Calculated properties

At the r2SCAN level, B_Te in NiAs-type ScTe (25% B doping) shows a lattice parameter a of 3.870 Å, a cell parameter along the c axis of 7.113 Å, an average nearest-neighbor distance at the 6-coordinate dopant site of 2.636 Å and a volumetric strain based on volume per atom of -10.11 %.

At the HSE03 level, vanadium tin oxide (VSnO₄) (I4₁md, No. 109) shows a net magnetic moment μ of 0.2 μB/atom.

According to rMS-RPBEl, Ga_Si in ruthenium nickel silicide (RuNi₃Si₈) (Fmmm, No. 69) (1 of 16 replaced) has a D(E) averaged from about 0.4 eV below to about 0.4 eV above EF of 0.246 states/eV per atom.

According to PBEsol+D3(BJ), SiGeO₄ (010) (Cmmm, No. 65) (6.1 Å slab) (remark: doubtful: it includes the strain energy of another functional's geometry) has a surface energy of 1.3 J/m^2.

According to r2SCAN, intermetallic NiZnAl₄ (Fddd, No. 70) has a lattice parameter a of 8.173 Å, a b lattice parameter of 8.203 Å and a cell parameter along the c axis of 11.46 Å.

At the r2SCAN level, intermetallic YScIrNi (110) (F4̄3m, No. 216) (6.9 Å slab) (remark: doubtful) shows a D(E) averaged from about 0.2 eV below to about 0.2 eV above EF of 0.746 states/eV per atom.

At the HISS level, the (11-20) surface of TaW2MoP4 (P-6m2) (8.1 Å film) shows a computed band-gap energy of 0.0 eV.

At the OFR2 level, Te_P (site 3 of 8) in indium gallium phosphide (InGa₇P₈) (R3m, No. 160) (1 of 24 replaced) shows a computed largest energy gap near the Fermi level of 1.283 eV and a computed HOMO-LUMO gap of 0.000 eV.

At the PBEsol level, chromium vanadium molybdenum nitride (CrV₂MoN₄) (P3m1, No. 156) shows a C33 of 861.2 GPa, a C44 of 276.6 GPa, a ν (Hill average) of 0.211, a vL (polycrystal) of 9.874 km s⁻¹, a S-wave velocity of the polycrystalline material of 5.979 km s⁻¹ and an elastic Debye temperature θD of 960.6 K.

At the r2SCAN level, Ge_Sb in titanium palladium antimonide (TiPd₂Sb) (P4/mmm, No. 123) (1 of 8 replaced) shows a lattice parameter a of 4.004 Å, a cell parameter along the c axis of 4.110 Å, an average nearest-neighbor distance at the 12-coordinate dopant site of 2.801 Å and a volumetric strain based on volume per atom of -1.105 %.

According to HSE06, Cs₂SCl₄Br₂ (I4/mmm, No. 139) has a computed smallest direct gap of 2.999 eV and a directionally averaged hole effective mass (harmonic mean) of 1.909 m_e.

At the r2SCAN level, intermetallic RuNi₅ (Pmmn, No. 59) shows a formation energy per atom of 0.1 eV/atom.